{"formula": "silicon (Si)", "case": "Zr interstitial (Zrᵢ), charge 0, spin 1, about C3v symmetry, nucleus: Si with 4 Si at 2.31 to 2.35 Å, 4.84 Å from the atom with the most spin, mean of 3 alike", "xc": "r2SCAN on HSE06 geometries", "remark": "the ground state is unsure; not fully relaxed; the isotropic part lacks core polarization", "isotropic ²⁹Si hyperfine coupling a [MHz]": -14.5, "axial ²⁹Si hyperfine coupling b (A∥ = a + 2b) [MHz]": -0.57}
{"formula": "tetragonal hafnium silicate (HfSiO₄)", "sg": "I4₁/amd", "case": "H interstitial next to an O vacancy (Hᵢ–V(O)), charge -2, spin 1/2, about C1 symmetry, nucleus: Si with 3 O at 1.70 to 1.72 Å, 2.7 Å from the atom with the most spin", "xc": "PBEsol on HSE06 geometries", "remark": "the isotropic part lacks core polarization", "isotropic ²⁹Si hyperfine coupling a [MHz]": 21.9, "axial ²⁹Si hyperfine coupling b (A∥ = a + 2b) [MHz]": -6.56}
{"formula": "α-quartz silica", "case": "Cu interstitial next to Si-site C (Cuᵢ–C(Si)), charge +2, spin 1/2, about C1 symmetry, nucleus: Si with 4 O at 1.59 to 1.68 Å and 1 Cu at 2.61 Å, 2.61 Å from the atom with the most spin", "xc": "HSE06", "remark": "the isotropic part lacks core polarization", "isotropic ²⁹Si hyperfine coupling a [MHz]": 7.77, "axial ²⁹Si hyperfine coupling b (A∥ = a + 2b) [MHz]": -0.66}
{"formula": "4H-silicon carbide", "case": "H interstitial next to C-site P (Hᵢ–P(C)), 4H polytype, charge +1, spin 1/2, on the hexagonal site of C, about Cs symmetry, nucleus: Si with 3 C at 1.85 Å and 1 P at 2.15 Å, 2.48 Å from the atom with the most spin, mean of 2 alike", "xc": "r2SCAN on HSE06 geometries", "remark": "this charge is never the stable one; the isotropic part lacks core polarization", "isotropic ²⁹Si hyperfine coupling a [MHz]": -26.6, "axial ²⁹Si hyperfine coupling b (A∥ = a + 2b) [MHz]": -3.02}